Computed values

| compound | system | method | remark | smallest-magnitude principal value of the ¹¹B hyperfine tensor [MHz] | middle ¹¹B hyperfine tensor eigenvalue (ordered by magnitude) [MHz] | largest-magnitude principal value of the ¹¹B hyperfine tensor [MHz] | core spin-polarisation contribution to the ¹¹B Fermi contact term [MHz] |
|---|---|---|---|---|---|---|---|
| zinc-blende carborundum | boron–boron complex (BSi–BSi), 3C polytype, charge -1, spin 1/2, about Cs symmetry, nucleus: B with 3 C at 1.65 to 1.66 Å, part of the defect, 2.48 Å from the atom with the most spin | HSE | in a test radical the isotropic part was over 25% off the all-electron value | 3.74 | -7.15 | -7.19 | -2.58 |
| h-boron nitride | beryllium–vacancy complex (BeB–VN), at the measured lattice, charge +1, spin 1/2, about Cs symmetry, nucleus: B with 3 N at 1.43 to 1.48 Å, 2.39 Å from the atom with the most spin, mean of 2 alike | HSE | this charge is never the stable one; in a test radical the isotropic part was over 25% off the all-electron value | 9.70 | 9.84 | 14.9 | -1.24 |